DFT results

Within PBEsol on rescaled r²SCAN geometries, the substitutional Cl-S pair (both on Cu sites) in cubic Cu [No. 225] (108-site supercell, 4.62 Å apart, on lattice sites 4.37 Å apart, sharing 2 host neighbours) (remark: the same calculation in r2SCAN missed its lab check on indium's pairs in Cu and Ag; the interaction reaches far, so further shells and periodic images may matter) is found to have a binding energy (positive if they attract) of -0.058 eV.